Formula, Case, Theory, Fe–C distance (center to ligand) [Å], Cyclopentadienyl–iron–cyclopentadienyl angle [deg]
gaseous FeCp2, name: bis(cyclopentadienyl)iron, ωB97X-D3(BJ), 2.047, 180